DFT results

H12Si108 model of a-Si:H with 10% H, one Ar atom / r²SCAN+rVV10 (remark: not checked against measurements; a learned potential made the glass) / solution energy at the lowest site (from the free gas, negative if bound, median over 5 cells): 0.08 eV / solution energy at the lowest site with zero-point energy (from the free gas, negative if bound, median over 5 cells): 0.10 eV
the aqueous equilibrium [Ba(HO2)(H2O)8]⁺ ⇌ [Ba(HO2)(OH)(H2O)6] + H2O + H⁺, ligand, in any protonation state: peroxide / PBE0-D3(BJ)/SMD//B3LYP-D4 with no outer waters and a literature proton hydration energy (remark: the same calculation in ωB97M-V/SMD missed its lab check; the method's mean absolute error on like measurements is 4.1 log units) / pKa at 25 °C: 16.5
cyclo-C(CH3)N(CH3)SiN(CH3)_ads at the Ir(111) surface / rev-vdW-DF2 / net Bader charge on the adsorbate: 0.39 e / work function change on adsorption (one adsorbate per 1.03 nm²): -1.58 eV / highest harmonic wavenumber of the adsorbate: 3038 cm-1
calcium and zirconium co-doped AlN, hexagonal BN-like polymorph with planarity enforced, 25% and 25% of cation sites respectively, zero pressure, one Al24Ca12Zr12N48 SQS / HSE06 on r²SCAN+rVV10 geometries (remark: this method missed its lab check) / theoretical band gap (counting any defect levels): 1.79 eV
interstitial C at the Σ9 (221)[1-10] symmetric tilt grain boundary in CsCl-type NiAl, one solute atom per 0.74 nm² / r2SCAN (remark: not checked against measurements; the cut leaves faces that lie above the crystal's plain ones) / Rice-Wang change in the work of separation per solute atom (negative if embrittling) (solute at its most stable site on either fracture surface): -1.40 eV / change in the work of separation per area (solute at its most stable site on either fracture surface): -0.30 J/m² / free-surface segregation energy from an interstitial site in bulk NiAl (negative if bound) (solute at its most stable site on either fracture surface): -2.55 eV
adsorbate-free Rh (111) facet, surface Rh atom (bonded to H and 9 Rh, and to Si of the adsorbate; 0.1 Å above the adsorbate-free surface's top heavy atom; one of 3 alike) beside reacted SiH3(NiPr2) (split into C6H14NSi (on Rh) and 3 × H (on Rh)), surface coverage 1.01 nm⁻² / r²SCAN+rVV10 (remark: other products may be lower) / bond length Rh-H: 1.78 Å / shortest bond length Rh-Rh: 2.67 Å / longest bond length Rh-Rh: 2.76 Å / bond length Rh-Si (to the adsorbate): 2.28 Å
hydroxylated (101) face of α-cristobalite SiO2 with 4.9 OH nm⁻² present as single silanols, band of the symmetric C-H stretch of CH3 bonded to O (2 modes per cell) at the reacting site after the step O-H* + SiPh(OMe)3 → O-SiPh(OMe)2* + MeOH, 1.6 nm² supercell / rev-vdW-DF2 (remark: not checked against measurements; the product may have lower forms) / infrared intensity (per cell, field normal to the surface): 27 km/mol
low-density a-InGaZnO4 (5.24 g/cm³) with interstitial H, O–(3 In, 1 Zn) sites, mean value / r2SCAN (remark: a learned potential made the glass; not checked against measurements) / energy relative to the average O site (charge +1): -0.05 eV
isolated K⁰–Cr⁰ atom pair, pair energy minus the sum of the isolated-atom energies, lowest state found / scalar-relativistic CCSD(T) (remark: not checked against measurements; less sure, as one determinant describes the pair poorly) / interaction energy (2 Å apart): 1.790 eV / interaction energy (2.2 Å apart): 0.700 eV / interaction energy (2.4 Å apart): 0.043 eV / interaction energy (2.6 Å apart): -0.361 eV / interaction energy (2.8 Å apart): -0.595 eV
Hf0.5Zr0.5O2:La (Pca2₁, 6.25% cation-site substitution, 1.56% of O sites vacant for charge balance), film orientation (111), -2% biaxial strain, Hf15Zr15La2O63 simulation cell, one quasi-random structure / r²SCAN+rVV10 / mean Bader charge of La: 2.13 e / mean Bader charge of Hf: 2.72 e / mean Bader charge of Zr: 2.68 e / mean Bader charge of O: -1.35 e
Cl impurity in the Σ5 (001) twist GB of fcc Cu, solute coverage of one atom per 0.64 nm² / r2SCAN (remark: only its sign was checked against measurements) / Rice-Wang change in the work of separation per solute atom (negative if embrittling) (solute left where the cleavage finds it): -2.74 eV / change in the work of separation per area (solute left where the cleavage finds it): -0.69 J/m²
Mo grown pseudomorphically on W(110) / r²SCAN+rVV10 (remark: this method missed its lab check on wetting) / energy per atom to add monolayer 1 from the unstrained bulk metal (negative if it wets): -0.21 eV / energy per atom to add monolayer 2 from the unstrained bulk metal: -0.02 eV / energy per atom to add monolayer 3 from the unstrained bulk metal: -0.02 eV / change in surface energy from the first monolayer, against the bulk metal: -0.48 J/m² / binding energy per atom of the first monolayer against free atoms (positive if bound): 6.20 eV / energy per atom to bury the first monolayer under the substrate's top layer: 0.19 eV
Si(100)-(2×1), with one H on each dimer atom versus amorphous SiO2 with 4.1 OH per nm², initial uptake of AsH3 with no inhibitor, precursor at 10 Pa / transition-state theory on HSE06-D3(BJ)//r²SCAN+rVV10 (no better than guessing on published processes) (remark: r2SCAN+rVV10 missed its lab check on sticking probabilities; first steps on ideal surfaces, not a film's selectivity; one patch of a glass that a learned potential made; the limits are for a further step that takes 1 s or no time; the slab has a lower form; this approach missed its lab check on selectivity) / lower limit of log10 of the uptake rate on H-terminated Si over that on SiO2 (400 °C): 2.2 / lower limit of log10 of the uptake rate on H-terminated Si over that on SiO2 (500 °C): 1.5 / lower limit of log10 of the uptake rate on H-terminated Si over that on SiO2 (600 °C): 0.1 / upper limit of log10 of the uptake rate on H-terminated Si over that on SiO2 (400 °C): 6.7 / upper limit of log10 of the uptake rate on H-terminated Si over that on SiO2 (500 °C): 5.5 / upper limit of log10 of the uptake rate on H-terminated Si over that on SiO2 (600 °C): 5.1
corundum (Al2O3), Er substitutional on Al (Er_Al), uncharged / PBEsol (partly with r²SCAN force constants) + T-matrix (remark: not checked against measurements) / resonant phonon-scattering frequency: 2.9 THz
bare (0001)-oriented β-Si3N4 surface, F atom (in F4W; bonded to W; one of 3 alike) of reacted WF6 (split into F4W (on N and Si) and 2 × F (on Si)), surface coverage 0.67 nm⁻² / PBEsol ΔSCF on r²SCAN+rVV10 geometries (remark: its lab check passed, but had no case like this; the surface is metastable, as it has a lower form; other products may be lower; less sure, as electrons probably drifted into a level that the hole pulls down) / core-level F 1s binding energy (from the vacuum level of the adsorbate-free surface, calibrated to one measured line): 692.20 eV
CuAu-ordered GaAlAs2 (P-4m2), interstitial Si, an ordered alloy / r²SCAN with HSE06 band edges (remark: a further charge may be stable; a charge may not be stable; a lower state may be missing; the guest may have taken a host atom's site) / highest stable charge: 4 e
[Bi(HO2)2(H2O)4]+ in water, roughly octahedral, singlet, ligand bound by 2 O, protonated at O ×2; ligand, in any protonation state: peroxide / B3LYP-D4/C-PCM with no outer waters / shortest bond length from Bi to the ligand's O: 2.215 Å / longest bond length from Bi to the ligand's O: 2.221 Å / shortest bond length from Bi to water: 2.463 Å / longest bond length from Bi to water: 2.686 Å
Zr-substituted wurtzite AlN (cation-site fraction 6.25%) with compensating cation vacancies (cation-site fraction 2.08%), zero stress, single Al44Zr3N48 SQS, lowest-energy unconstrained switching path found, 48 f.u. reversed / r²SCAN+rVV10 / volume per cation site (at the transition state): 21.56 Å³ / c/a ratio (at the transition state): 1.570 / theoretical band gap (at the transition state): 2.62 eV
reaction Al(C2H5)2(acac)* → Al(C2H5)(acac)* + C2H5* on Al-terminated RuAl(100), acac: acetylacetonate / RPBE//rev-vdW-DF2 / activation barrier from the adsorbed reactant: 0.62 eV / energy of the transition state relative to the gas-phase reactant: -0.14 eV
interstitial Ir in a-SiCN:H with 39 at.% H, net charge +3, Fermi energy at midgap, cell average over ground-state sites / HSE06 on r²SCAN geometries (remark: not checked against measurements; the glass is a bond-switching model; the glass settled further in some cells) / solution energy (against a free Ir atom): 0.02 eV
TiSi (Pnma, no. 62), C hopping between interstitial positions, along the [010] axis of maximum diffusivity / PBEsol + harmonic transition-state theory on rescaled r²SCAN geometries and vibrations (remark: not checked against measurements; reaching this path from the most stable site may cost more) / log10 of the diffusivity in m²/s (100 °C): -27.8 / log10 of the diffusivity in m²/s (400 °C): -18.4 / log10 of the diffusivity in m²/s (800 °C): -14.0 / activation energy of diffusion (Arrhenius slope at 400 °C): 1.57 eV / log10 of the diffusion prefactor D0 in m²/s (400 °C): -6.7
Ruddlesden-Popper-type Ca3Zr2O7, SG Cmc21, stress = 0, ideal RP axes a ≤ b / PBEsol (remark: the same calculation in PBEsol on the r2SCAN+rVV10 structure missed its lab check) / optical permittivity along a: 4.40 / optical permittivity along b: 4.40 / optical permittivity along c: 4.29
thermal ALD of TiAl on Al-terminated γ-TiAl(110) from Ti(N(CH3)2)2Cl2, then Al(N(CH3)2)3, then H2, doses: 10 Pa for 2 s then 100 Pa for 10 s then 100 Pa for 10 s, with 5 s purges / a mean-field microkinetic model on optB88-vdW//rev-vdW-DF2 (worse than guessing on published processes) (remark: this model missed its lab check; growth from the precursor alone may be false; the model has no sink for the precursor's carbon, so any that stays limits growth; saturation is unsure, as dense layers rebuild the surface; no growth of TiAl, with solid TiC favoured; that may be false, as this functional puts deposition too far uphill; not yet steady) / net Al growth per cycle (300 °C): 0.00 atoms/nm² / net Ti growth per cycle (300 °C): 0.0069 atoms/nm² / net Al growth per cycle (400 °C): -0.018 atoms/nm² / net Ti growth per cycle (400 °C): 0.00 atoms/nm²
aqueous SiH(OH)-SiH2 in the ring SiH(OH)(SiH2)4, bond at the dash intact, prior to any attack / ωB97M-V/SMD//B3LYP-D4 / Si-Si Wiberg bond order (bond to the leaving group): 0.95 / intrinsic atomic orbital charge on the central Si: 0.72 e / intrinsic atomic orbital charge on the leaving Si: 0.17 e / HOMO energy: -8.908 eV / LUMO energy (may be a diffuse state): 0.419 eV